Hf3SnS8 (P2/m)
functional: PBE+D3(BJ)
orientationally averaged effective hole mass (harmonic average): 0.649 m₀